* SrCaAlTaO6 in No. 216: PBEsol E_form -3.14 eV per atom
* Zr2RuIn in No. 123: PBEsol+SOC density of states within about 0.2 eV of the Fermi energy 0.797 states/eV per atom
* Nb2TaVC2 in Cm: PET-OMat-S (machine-learned potential) lowest optical-branch frequency at the BZ center (negative for an imaginary mode) 137.3 cm-1
* Cs2KCo3Se6 in No. 12, +2.4% isotropic strain within the (100) plane: HSE06 d_max from Se to its first coordination shell 2.513 Å, out-of-plane strain ε⊥ for the (100) orientation -2.091 %
* ZnAl2Te4 in P-42m: HSE06 computed VBM–CBM gap 2.30 eV
* HgGa2SnAs4 in No. 121: PBEsol E_form -0.14 eV per atom
* InAl2As2Sb in No. 6, in the unit cell of GaAl2As2Sb: HSE06 mean nearest-neighbor separation 2.485 Å, average of the 4 shortest interatomic distances from the In site 2.650 Å
* MgWO4 in I41/a: MS1 (remark: doubtful) reciprocal of the direction-averaged inverse hole effective mass 1.912 m_e
* RbLi2AsBr6 in No. 148: optB88-vdW E_form -1.62 eV per atom
* SnGeC2 in No. 65: r2SCAN+D3(BJ) mean high-frequency relative permittivity 8.079, n_avg (long-wavelength limit, mean over directions) 2.842
* Hf2ZnGa in No. 225: PBEsol lowest optical-branch frequency at the BZ center (negative for an imaginary mode) 126.2 cm-1
* Ag2HgGeS3Te in No. 8, biaxially strained by +3% in the (001) plane, cell otherwise fixed: SevenNet-0 (machine-learned potential) strain energy per atom 12.09 meV per atom, avg. in-plane stress (+ = tension) 2.357 GPa
* ZnGa2SnN4 in No. 82: r2SCAN reciprocal of the direction-averaged inverse hole effective mass 0.358 m_e
* Ca4N2HI in No. 166: optB88-vdW lowest optical-branch frequency at the BZ center (negative for an imaginary mode) 63.93 cm-1
* TaWGeSi3 in No. 99, +1.6% isotropic strain within the (100) plane: r2SCAN-L density of states within about 0.2 eV of the Fermi energy 0.241 states/eV per atom
* Pt3CuAl2 in No. 156, in the unit cell of Ag3CuAl2: PET-OMat-S (machine-learned potential) (remark: without LO-TO splitting) ω_max(Γ) 313 cm-1
* Hf4ZnInN2 in No. 187: TM density of states within about 0.2 eV of the Fermi energy 0.318 states/eV per atom
* PtCoSi2 in P21: r2SCAN calculated density 10.28 g cm⁻³, mean nearest-neighbor separation 2.340 Å, unit-cell parameter a 4.519 Å, b 4.640 Å, unit-cell edge length c 4.778 Å, lattice parameter β (conventional cell) 91.29 °
* SiO2 in No. 72, -2.4% uniaxial strain parallel to [100]: PBEsol strain energy per atom 0.920 meV per atom, stress along the uniaxial loading direction (positive for tension) -0.981 GPa
* Mn2B2Si in No. 65, -0.8% isotropic strain within the (001) plane: PET-OMat-S (machine-learned potential) lowest optical-branch frequency at the BZ center (negative for an imaginary mode) 205.6 cm-1
* Na2HPS4 in No. 1: PET-MAD-S 1.6 (machine-learned potential) (remark: without LO-TO splitting) ω_max(Γ) 2475 cm-1
* Mg2AlSn in No. 139: PET-MAD-S 1.6 (machine-learned potential) bulk elastic modulus 52 GPa
* GaAl3N4 in No. 156, [0001] axis strained by +2.4%, remaining dimensions unchanged: r2SCAN strain energy per atom 7.293 meV per atom, stress along the uniaxial loading direction (positive for tension) 9.346 GPa
* Sr2Y2CuAgSe6 in No. 38: r2SCAN+SOC reciprocal of the direction-averaged inverse hole effective mass 0.514 m_e